Computed values

free-standing 6-cation-layer (100) slab of body-centred tetragonal P42/mnm GaN, indices based on a 5.5 × 5.5 × 3.2 Å unit cell, 2×1 supercell, coverage of 4 H2O per 35 Å² on each side by LDA on r²SCAN+rVV10 geometries (remark: not checked against measurements) → total energy referenced to the bulk P63mc wurtzite crystal and isolated H2O molecules (T = 0 K) -201.5 meV per cation, ΔE of the parent bulk phase versus wurtzite (P63mc) 124.9 meV per cation
free-standing 6-cation-layer (100) slab of body-centred tetragonal P42/mnm ZnO, indices based on a 5.5 × 5.5 × 3.3 Å unit cell, 2×1 supercell, coverage of 4 H2O per 36 Å² on each side by r²SCAN+rVV10 (remark: not checked against measurements) → total energy referenced to the bulk P63mc wurtzite crystal and isolated H2O molecules (T = 0 K) -96.1 meV per cation, ΔE of the parent bulk phase versus wurtzite (P63mc) 76.7 meV per cation